Simulation summary

compound  symmetry  system  functional  final number of indium vacancies (V_In)  final number of phosphorus vacancies (V_P)  number of displaced atoms remaining (interstitial, off-site or antisite)  number of same-species replacements  final distance of the primary recoil atom from its original lattice site [Å]
InP (indium phosphide)  No. 216  struck P lattice atom, bonded to 4 In, 144-atom cell at 0 K, kicked about 3° off [111], 68° from pointing at a bonded neighbour, on a line that passes 2.2 Å from the In atom 4.4 Å ahead, one trajectory after a recoil of 9.09 eV  r2SCAN molecular dynamics  0.00  1  3  0.00  3.1